DFT results

With r2SCAN, we obtain for NbTiRbO5 (Pnma) a n(O 2p) per atom summed over filled states of 4.9 and a barycentre of the filled part of the O 2p band referenced to the valence band edge Ev of -1.94 eV.
With r2SCAN, we obtain for Ag6AtCl5 (C2/m) a n(Ag 4d) per atom summed over filled states of 9.9, a barycentre of the filled part of the Ag 4d band referenced to the valence band edge Ev of -2.57 eV, a n(At 6p) per atom summed over filled states of 5.3, a barycentre of the filled part of the At 6p band referenced to the valence band edge Ev of -2.35 eV, a n(Cl 3p) per atom summed over filled states of 5.6 and a barycentre of the filled part of the Cl 3p band referenced to the valence band edge Ev of -3.51 eV.
With r2SCAN+rVV10, we obtain for C8H6ClI (P1) a n(C 2p) per atom summed over filled states of 3.1, a n(H 1s) per atom summed over filled states of 0.7, a barycentre of the filled part of the H 1s band referenced to the valence band edge Ev of -6.13 eV, a n(I 5p) per atom summed over filled states of 5.0, a barycentre of the filled part of the I 5p band referenced to the valence band edge Ev of -2.06 eV and a n(Cl 3p) per atom summed over filled states of 5.1.
Calculations on Pd6Sr2AsTe (Pmmn) with r2SCAN yield a n(Te 5s) per atom summed over filled states of 1.7, a mean energy of the filled tellurium 5s states measured from the Fermi level of -13.00 eV, a n(Te 5p) per atom summed over filled states of 4.4 and a mean energy of the filled tellurium 5p states measured from the Fermi level of -4.62 eV.
With r2SCAN, we obtain for RuAlSr2O6 (R-3m) a n(Al 3p) per atom summed over filled states of 0.6, a barycentre of the filled part of the Al 3p band referenced to the valence band edge Ev of -4.57 eV, a n(Ru 4d) per atom summed over filled states of 5.6, a barycentre of the filled part of the Ru 4d band referenced to the valence band edge Ev of -4.33 eV, a n(O 2p) per atom summed over filled states of 5.1 and a barycentre of the filled part of the O 2p band referenced to the valence band edge Ev of -2.93 eV.
With r2SCAN, we obtain for Pb3Cd3(BO3)4 (P63/m) a n(Pb 6s) per atom summed over filled states of 1.8, a barycentre of the filled part of the Pb 6s band referenced to the valence band edge Ev of -5.56 eV, a n(Pb 6p) per atom summed over filled states of 1.0, a barycentre of the filled part of the Pb 6p band referenced to the valence band edge Ev of -3.00 eV, a n(Cd 4d) per atom summed over filled states of 9.9 and a barycentre of the filled part of the Cd 4d band referenced to the valence band edge Ev of -6.42 eV.
Calculations on Zn2Cu15La2 (R-3m) with r2SCAN yield a n(Zn 3d) per atom summed over filled states of 10 and a mean energy of the filled zinc 3d states measured from the Fermi level of -7.70 eV.
With r2SCAN, we obtain for NbTiZr (Pm) a n(Zr 4d) per atom summed over filled states of 3.2, a mean energy of the filled zirconium 4d states measured from the Fermi level of -1.45 eV, a n(Ti 3d) per atom summed over filled states of 2.8, a mean energy of the filled titanium 3d states measured from the Fermi level of -1.16 eV, a n(Nb 4d) per atom summed over filled states of 4.3 and a mean energy of the filled niobium 4d states measured from the Fermi level of -1.65 eV.